{"compound": "C15 YFe2", "space_group": "Fd-3m", "method": "DFT-PBE", "mean atomic volume [Å³ per atom]": 16.0}
{"compound": "PdNi3Ag2Sn2", "space_group": "No. 6", "system": "(010) biaxial strain, ε = +1.5%", "method": "DFT-PBE", "mean atomic volume [Å³ per atom]": 15.8}